Computed values

Li5NpO6 (space group P3112) by r2SCAN meta-GGA -> formation energy -2.46 eV per atom
HoTl$_{2}$In$_{5}$ (space group P4/mmm, tetragonal) by r2SCAN meta-GGA -> formation energy -0.22 eV per atom
RbGaH$_{4}$ (space group P4/nmm, tetragonal) by GGA-PBEsol -> formation energy -0.17 eV per atom
Sb$_{5}$Te$_{4}$ (space group P-3m1, trigonal) by r2SCAN meta-GGA -> formation energy -0.03 eV per atom